First-principles data

Rb3LiI4 (Pm-3m) by r²SCAN (remark: doubtful: it includes the strain energy of another functional's geometry) → ΔH_mix relative to RbI (Fm-3m) and LiI (Fm-3m) 90.32 meV per atom